Simulation summary

Crystal, Symmetry, System, Functional, Remark, Result
CH on WSi2N4, -, -, HSE06 with r2SCAN's spin-orbit shift, -, calculated bandgap of WSi2N4 2.73 eV; calculated bandgap of CH 4.32 eV
P4/nmm SnO(001) on P63/mmc MoS2(0001), -, -, r2SCAN+rVV10 with HSE06 band edges, -, valence band step from MoS2 to SnO 1.07 eV; conduction band step from MoS2 to SnO -0.129 eV
"MnIr(101) [P4/mmm]/Ca2Sn(100) [Pnma] contact, fit 2", -, -, r2SCAN+rVV10 with HSE06 band edges, this method failed a lab check: a barrier's change between two metals on one substrate, ΦBn 0.265 eV; ΦBp 0.115 eV
2D heterostructure CdBr2/MoSTe, -, -, r2SCAN+rVV10, -, interlayer binding energy per unit area 12.7 meV Å⁻²; interlayer spacing 3.75 Å; interface dipole barrier -0.0414 eV
I4/mmm In(101) on R-3m Sb(0001), -, -, r2SCAN+rVV10, -, interfacial work of separation 0.553 J m-2; minimum atom–atom distance between film and substrate 3.05 Å; contact potential difference Φ(In) − Φ(Sb) -0.233 eV
Hf5Si3(10-10) [P63/mcm]/GaN(11-20) [P63mc] contact, -, -, r2SCAN+rVV10 with HSE06 band edges, this method failed a lab check: a barrier's change between two metals on one substrate, ΦBn 1.02 eV; ΦBp 2.18 eV
Re(0001) [P63/mmc]/Ba2ZrO4(110) [I4/mmm] interface, -, -, r2SCAN+rVV10, this method failed a lab check: work of separation, interfacial work of separation 1.47 J m-2
Mg3WO6, P21/c, "partner: Ag(111), face: (0 0 1)", "a learned potential, on a structure that it relaxed and DFT didn't", -, "Wad on Ag(111) (MLIP energies and geometry, not DFT-relaxed) 0.53 J m-2; wetting ratio with Ag(111) from a machine-learned potential (structure relaxed with that potential, not with DFT) 0.22; ML-potential excess energy per unit area of the interface with Ag(111) (relaxed with the same potential only, not with DFT) 2.07 J m-2"
RbCl(100) [Fm-3m]/Si2N2O(010) [Cmc21] interface, -, -, r2SCAN+rVV10, -, interfacial work of separation 1.45 J m-2; minimum atom–atom distance between film and substrate 2.18 Å; potential step due to the interface dipole -1.63 eV
Ni(001)/Li2SiO3(100) (lithium metasilicate structure) interface, -, -, r2SCAN+rVV10, this method failed a lab check: a work of adhesion's change between two substrates, interfacial work of separation 0.800 J m-2; metal–substrate work of adhesion Wa (not exceeding 2σ_metal) 0.797 J m-2; contact angle θ 137 degrees
Pt alloyed with Pb (T = 900 K), -, -, r2SCAN, -, strongest segregation energy -1.03 eV; solute misfit volume 6.91 Å³
"In(001) [I4/mmm]/BaS(100) [Fm-3m] contact, fit 2", -, -, r2SCAN+rVV10 with HSE06 band edges, this method failed a lab check: a barrier's change between two metals on one substrate, ΦBn 0.411 eV; ΦBp 2.65 eV
Os(0001)/Ta-terminated TaN(0001) (ε-TaN structure) interface, -, -, r2SCAN+rVV10, -, interfacial work of separation 6.61 J m-2; metal–substrate work of adhesion Wa (not exceeding 2σ_metal) 6.61 J m-2; contact angle θ 35.6 degrees; interfacial separation 1.99 Å
Fm-3m BaSe(100) on R-3m Ba2PCl(10-14), -, -, r2SCAN+rVV10, -, interfacial work of separation 0.858 J m-2; minimum atom–atom distance between film and substrate 3.22 Å; potential step due to the interface dipole 0.238 eV
"Li(110) [Im-3m]/Fe3Al(100) [Fm-3m] interface, fit 4", -, -, r2SCAN+rVV10, -, interfacial work of separation 2.27 J m-2; minimum atom–atom distance between film and substrate 2.65 Å; contact potential difference Φ(Li) − Φ(Fe3Al) -0.744 eV
Ta2Se3(10-1) [P21/m]/Bi2O2Se(103) [I4/mmm] interface, -, -, r2SCAN+rVV10, this method failed a lab check: work of separation, interfacial work of separation 0.561 J m-2